DFT results

crystal; method; remark; lowest activation energy for migration along the boundary minus that in the bulk [eV]; migration barrier in the easiest direction minus the bulk's, plus the segregation energy [eV]
diffusion of the pair of substitutional Cu and a vacancy on Ta sites along the (11-22) twin boundary in WC-type TaN; r2SCAN; "not checked against measurements; not relaxed in its magnetic state"; -0.19; -3.66